1. am-HfO2 with a surface OH concentration of 6.7 per nm², surface Hf atom (bonded to 6 O, and to Br of the adsorbate; 3.1 Å below the adsorbate-free surface's top heavy atom) beside intact adsorbed HfBr4, θ = 0.84 nm⁻²: HSE06 ΔSCF on r2SCAN+rVV10 geometries (remark: its lab check passed, but had no case like this; one small patch, and a learned potential made the glass; its calibration, in a metal, may not carry over; less sure for a transition metal in a compound) BE(Hf 4f7/2) relative to E_vac of the surface prior to adsorption (single-line experimental calibration) 21.02 eV